Computed values

We ran rev-vdW-DF2 on Ru(CH3C(CH)C(CH2)CH3) on the Ru(10-15) surface and found that its shortest ruthenium-ruthenium bond from adsorbate to surface is 2.44 Å, its closest C(ads)–Ru(surf) contact is 2.17 Å, its ruthenium–carbon bond length in the adsorbate is 2.02 Å and its length of the longest C-C bond within the adsorbed species is 1.52 Å.